crystal; symmetry; case; theory; lattice thermal conductivity [W/(m K)]; isotopically pure lattice thermal conductivity [W/(m K)]; lattice thermal conductivity in 100 nm grains [W/(m K)]; lattice thermal diffusivity [mm²/s]; isochoric heat capacity [MJ/(m³ K)]; heat capacity weighted anharmonic linewidth percent of frequency
Ba3Sc2H2O5; I4/mmm; at 300 K; r2SCAN; 6.3; 6.3; 3.7; 3.2; 1.99; 2.3